Computed values

H4SnNI3 (space group R3) was studied in HSE06, where its ρ equals 3.348 g cm⁻³, its average nearest-neighbor distance equals 1.785 angstrom, its unit-cell edge length a equals 8.337 angstrom, its c equals 12.79 angstrom and its average distance from the I site to the atoms in its nearest-neighbour shell equals 2.663 angstrom.